crystal, symmetry, system, theory, remark, result
(101) surface of α-cristobalite SiO2 with 4.9 Q³ silanols/nm², -, "band of the umbrella of CH3 bonded to N (6 modes per cell) at the reacting site after the step O-H* + HfCp(NMe2)3 → O-Hf(NMe2)3* + CpH, 1.6 nm² cell", r2SCAN+rVV10, such values missed their lab check in r2SCAN+rVV10; the product may have lower forms, intensity-weighted harmonic frequency ΣI_iω_i/ΣI_i 1437 1/cm; harmonic frequency of the deuterated isotopologue (D replacing H) 1079 1/cm
aminated (001) surface of monoclinic HfO2 with 3.8 bridging NH2 and 3.8 bridging OH groups per nm², -, "surface Hf atom (bonded to 5 O and N, and to F of the adsorbate; 1.3 Å below the adsorbate-free surface's top heavy atom) beside reacted F2 (split into F (on N) and F (on Hf)), coverage 0.95 per nm²", r2SCAN ΔSCF on r2SCAN+rVV10 geometries, "its lab check passed, but had no case like this; the surface is metastable, as it has a lower form; its calibration, in a metal, may not carry over; other products may be lower; less sure for a transition metal in a compound", "Hf 4f7/2 BE (vs. E_vac of the adsorbate-free surface, one-point calibration to experiment) 20.89 eV"
the reaction Si3H8* → SiH3SiHSiH3* + H* on Ni/Si-terminated NiSi(111) precovered with 2.6 PF3 per nm², -, 1.16 nm² cell, rev-vdW-DF2, -, "Si–H distance in the transition state, breaking bond 2.00 Å; TS imaginary mode frequency with a frozen slab (absolute value) 481 1/cm; net atomic Bader charges summed over the adsorbate in the transition state -0.04 e; ZPE difference between transition state and initial state -0.07 eV"
BaTiO3, P4mm, "(100) surface, tetragonal perovskite structure, 15.9 Å slab, relaxed in the 1×1 cell, cut between atomic planes 1.99 Å apart, with Ti and O outermost on one side and Ba and O on the other, on the side cut with Ti and O outermost, for the O atom 2.01 Å below the outermost atom", DFT-r2SCAN, "in r2SCAN the structure is unstable, or nearly so, even before it's strained; may depend on the slab's thickness", out-of-plane displacement Δz from the bulk site (positive outward) 0.00 Å; displacement parallel to the surface from the ideal bulk site 0.02 Å; Bader charge -1.27 e; nearest O–Ti separation 1.877 Å
substitutional Ga on the Al site near the interface of Al2O3 on GaN(0001), -, "2.2 Å into the amorphous Al2O3 from interface 1, the Ga face, (0001), of GaN against Al2O3, at a site bonded to 5 O", DFT-r2SCAN, one site in one model; shallow levels aren't counted; includes a wider rearrangement of the stack, thermodynamically stable charge state for all Fermi levels in the GaN gap 0.00 e
α-quartz GeO2, P3121, "Al on Ge's site next to interstitial H, charge +1, spin 1/2, about C1 symmetry, nucleus: Ge with 4 O at 1.72 to 1.83 Å, 1.83 Å from the atom with the most spin", PBEsol on HSE06 geometries, "HSE06, which gave the structure, may spread the hole too far; the isotropic part lacks core polarization", ⁷³Ge Fermi contact hyperfine interaction 9.65 MHz; anisotropic ⁷³Ge hyperfine coupling constant b (A∥ = a + 2b) 0.23 MHz
one Cl atom replacing one O atom in amorphous In-Ga-Zn oxide (In:Ga:Zn atomic ratio 1:1:2), -, "at an O site originally bonded to In at 2.04 Å, Zn at 2.07 Å, Zn at 2.10 Å, In at 2.17 Å", DD-PBE0, a learned potential made the glass; not checked against measurements; one site in one model; includes a lasting rearrangement of the glass, "Fermi level, counted upwards from the conduction band minimum, at which the ion takes two electrons and parts into a neutral O vacancy and a distant ion (charge +1) 0.24 eV"
hydroxylated α-Al2O3(0001) surface with 15.3 bridging OH groups per nm², -, "C atom (in C2H5Al; bonded to 2 H and Al) of the adsorbed product of the step O-AlMe2* + O → O-AlMe(CH2)* + OH (earlier: AlMe3 monomer binds at O-H and loses Me as CH4), coverage 0.73 per nm²", PBEsol ΔSCF on r2SCAN+rVV10 geometries, "its lab check passed, but had no case like this; the product may have lower forms; less sure, as electrons probably drifted into a level that the hole pulls down; about the mean of a spin-split line", "C 1s BE (vs. E_vac of the adsorbate-free surface, one-point calibration to experiment) 287.88 eV"
vapor-phase ligand metathesis of SiCl2(CH3)2 with Al(CH3)3 giving SiCl(CH3)3 and Al(CH3)2Cl, -, -, CCSD(T)//ωB97X-D3(BJ), not checked against measurements, activation enthalpy at 298 K relative to the separated reactants on the singlet surface 91.4 kJ mol⁻¹
amorphous indium gallium zinc oxide with an atomic ratio of In:Ga:Zn = 2:1:3, -, "O atom (bonded to 2 In and 2 Zn; 2.45 Å from the defect) at an O vacancy (charge +2; the missing O was bonded to 3 In and 1 Zn; nearest metals In at 2.3 Å, In at 2.3 Å, In at 2.4 Å, Zn at 2.8 Å and Zn at 3.3 Å)", HSE06 on r2SCAN geometries, such values missed their lab check; a learned potential made the glass, electric quadrupole coupling constant C_Q of the O-17 nucleus -3.28 MHz
"reactant-side complex (gas-phase ligand exchange, SnCl2 + Ga(CH3)3 → Sn(CH3)Cl + Ga(CH3)2Cl)", -, singlet, ωB97X-D3(BJ), -, r_Ga–Cl (bond formed during the reaction) 4.30 Å; Mayer bond order of the Ga–Cl bond formed in the reaction 0.00
"aqueous oxidation of the Si-H bond of Si(OH)-H on an edge of a ten-atom cage cut from silicon and capped with H, as on a (100) face (a cluster model of silicon) by ClO⁻", -, "3 further explicit waters, etchant at 1 mol/L, multistep oxidation", ωB97M-V/C-PCM//B3LYP-D4, "this method missed its lab check; only the oxidant's O transfer was searched, and its Cl transfer may be much faster", Gibbs free energy barrier at 25 °C (largest rise from the reactants or any preceding minimum) 66.5 kJ mol⁻¹; lg(k/s⁻¹) per bond from Eyring theory at 25 °C and c(etchant) = 1 mol/L 1.1